DFT results

orthorhombic ScMn$_2$B$_6$ (Immm, #71) | r²SCAN | mean Sc Bader volume: 10.4 Å3 | mean Mn Bader volume: 8.6 Å3 | mean B Bader volume: 8.5 Å3
Remeika phase Sr$_3$Ir$_4$Sn$_{13}$ | r²SCAN | N_4d(E$_F$) of Sr in states/(eV·Sr atom): 0.32 | N_5d(E$_F$) of Ir in states/(eV·Ir atom): 0.35 | N_5s(E$_F$) of Sn in states/(eV·Sn atom): 0.080 | N_5p(E$_F$) of Sn in states/(eV·Sn atom): 0.45
orthorhombic Tm$_3$SbO$_7$ (Cmcm, #63) | r²SCAN (remark: 4f levels left out) | computed lowest direct bandgap: 4.06 eV | computed E$_g$^SOC: 3.76 eV | computed SOC-corrected minimum direct gap: 4.06 eV
tetragonal Sc$_2$PdAl (P4/mmm, #123) | r²SCAN | DOS at the Fermi level: 0.41 per eV per atom
ordered Sr0.5Ca0.5InBr3 (No. 146) | r2SCAN+rVV10 | computed band gap: 3.70 eV
triclinic Fr$_2$In$_2$(Te$_4$O$_{10}$)(TeO$_3$)$_2$ (P$\bar{1}$, #2) | r²SCAN | mean atomic volume: 18.7 Å³ per atom
C12H8Cl2N2 (P21/c) | HSE | computed band gap: 2.75 eV
FeTeBr7 (P1) | HSE | computed band gap: 2.73 eV
orthorhombic VMnRuPt (Pmmm, #47) | r²SCAN | CIELAB lightness L*: 82 | redness (a*): 0.00 | CIELAB b* (+ yellow, − blue): -4 | chroma C*: 4
Hf5Ru4Ag (P4/mmm) | r²SCAN | DOS at the Fermi level: 0.33 per eV per atom
BaIrPdAs2 (I-4m2) | r²SCAN (remark: elastically unstable) | ρ: 8.79 g/cm^3
SrCoN3 (C2/m) | r²SCAN | second-order elastic constant C$_{11}$: 98.6 GPa | second-order elastic constant C$_{12}$: 28.6 GPa | second-order elastic constant C$_{13}$: 29.3 GPa | second-order elastic constant C$_{22}$: 58.7 GPa | second-order elastic constant C$_{23}$: 40.9 GPa | second-order elastic constant C$_{33}$: 154 GPa
hexagonal Nb$_2$MnFe$_3$ (P6$_3$/mmc, #194) | r²SCAN | mean Nb Bader volume: 15.2 Å3 | mean Mn Bader volume: 12.7 Å3 | mean Fe Bader volume: 13.2 Å3
C12H36AgBiI12N4 (P-1) | r2SCAN shifted to the HSE06 gap+SOC | computed E$_{onset}$ − E$_g$: 0.01 eV | direct absorption onset at α = 10 μm⁻¹: 2.41 eV | direct optical absorption coefficient α at λ = 589 nm: 2.3 per μm | theoretical maximum power conversion efficiency of a 0.5 μm thick solar cell from direct absorption: 20.9 %
K2ThBr4Cl2 (C2/m) | r2SCAN+rVV10 | m$_e$*[010]: 47 m0
MnH2I4 (P-1) | r2SCAN+U+rVV10 | electron effective mass along a: 0.63 m0 | electron effective mass at 3° from [011]: 43 m0
hexagonal Ti$_3$SnB (P6$_3$/mmc, #194) | r²SCAN | product of resistivity and electron mean free path along the least favourable axis: 31.5 ×10⁻¹⁶ Ω m²
monoclinic Zr$_2$NbTe$_4$ (C2/m, #12) | r2SCAN+rVV10 | magnetic moment per atom: 0.00 μB per atom
tetragonal TiRh$_5$As (P4/mmm, #123) | r²SCAN | average interband ε₂ between 800 and 2500 nm: 39
V(NH3)3F3 (P21/c) | r2SCAN+U+rVV10 | N–H nearest-neighbor distance: 1.02 Å | H–F nearest-neighbor distance: 1.86 Å | V–F nearest-neighbor distance: 1.90 Å
monoclinic CsTl$_2$PaI$_8$ (P2/m, #10) | r2SCAN+rVV10 | mean atomic volume: 46.3 Å³ per atom
rhombohedral Y$_4$CuAg$_2$Zn (R$\bar{3}$m, #166) | r²SCAN | product of resistivity and electron mean free path along the least favourable axis: 14.8 ×10⁻¹⁶ Ω m²
monoclinic Ti$_5$TaC$_3$ (C2/m, #12) | r²SCAN | average interband ε₂ between 800 and 2500 nm: 21
orthorhombic SrLaAgSeS$_2$ (Cmcm, #63) | HSE | computed lowest direct bandgap: 2.75 eV | computed E$_g$^SOC: 2.57 eV